1. LaNi2Ge2 [I4/mmm, #139], (100)-oriented surface, 4.2 Å thick: PBEsol surface energy γ 1.40 J m-2
2. LiNbO3-type lithium tantalate, (11-20)-oriented surface, 10.4 Å thick: SevenNet-l3i5 (machine-learned potential) surface energy γ 1.12 J m-2